{"formula": "InP", "sg": "F-43m", "case": "ordered alloy with Bi on 1 of 8 P sites, neutral In8P7Bi cell of symmetry F-43m, in shear on (111) along [11-2], other stresses relaxed", "xc": "r2SCAN meta-GGA", "distance between the In-Bi neighbours that the load stretches most (at 17.5% shear strain) [Å]": 2.801, "distance between the In-Bi neighbours that the load stretches most (at 21% shear strain) [Å]": 2.812, "distance between the In-Bi neighbours that the load stretches most (at 22.8% shear strain) [Å]": 2.818, "distance between the In-Bi neighbours that the load stretches most (at 24.5% shear strain) [Å]": 2.830, "distance between the In-Bi neighbours that the load stretches most (at 26.2% shear strain) [Å]": 2.840, "distance between the In-Bi neighbours that the load stretches most (at 28% shear strain) [Å]": 2.858}